Calculated properties

formula & symmetry & functional & mass per unit volume [g/cc] & E$_{compound}$ − E$_{competing}$ phases [meV per atom] \\
\hline
1T-Lu2CCl2 & P-3m1 & r2SCAN+D4 & 7.05 & -51 \\